crystal & symmetry & system & method & remark & H$_2$ dissociated-state energy with the fragments next to each other (r2SCAN meta-GGA) [eV] \\
\hline
MnFe2Ge3 & Cmmm & (001) surface & DFT (r2SCAN) & on the MnFe2Ge side of (001), next to Fe and Mn & -1.57 \\
Dy$_2$Mg$_2$NiCuBi$_4$(10$\bar{1}$16) surface & R3m & - & DFT (r2SCAN) & on the first side of (1 0 −1 16), next to Dy and Ni & -0.72 \\
potassium bismuth oxide (K$_6$Bi$_2$O) & R$\bar{3}$ & (11$\bar{2}$0) surface & DFT (r2SCAN) & on (11−20), next to K and O & -1.31 \\
magnesium scandium rhodium telluride (MgSc$_3$Rh$_4$Te$_4$) & P$\bar{4}$3m & (1 1 0) surface & DFT (r2SCAN) & on the MgScRh2Te2 side of (110), next to Mg and Rh & -0.91 \\
IrInSn intermetallic & F$\bar{4}$3m & (1 1 0) surface & DFT (r2SCAN) & on (110), next to Ir & -0.80 \\
Ho3Ga8 & Immm & (114) surface & DFT (r2SCAN) & on (114), next to Ga and Ho & -0.27 \\
CoNi3Ge4 & Pm & (011) surface & DFT (r2SCAN) & on the first side of (011), next to Co and Ni & -0.41 \\
ytterbium rhodium gallium germanide (YbRhGaGe) & Pnma & (0 0 1) surface & DFT (r2SCAN) & on (001), nearest to Ga and Ge & -0.28 \\
NbCu$_2$Au$_{15}$In$_2$ intermetallic & C2/m & (3 2 $\bar{1}$) surface & DFT (r2SCAN) & on (32−1), next to Au and Nb & -0.50 \\
NbAlSb & P4/nmm & (001) surface & DFT (r2SCAN) & on (001), nearest to Al and Nb & 0.66 \\
Rh2InAl & P4/mmm & (001) surface & DFT (r2SCAN) & on (001), next to Rh & -0.39 \\
platinum copper germanide (Pt$_3$Cu$_6$Ge) & Cmmm & (1 5 1) surface & DFT (r2SCAN) & on (151), next to Cu and Pt & -1.04 \\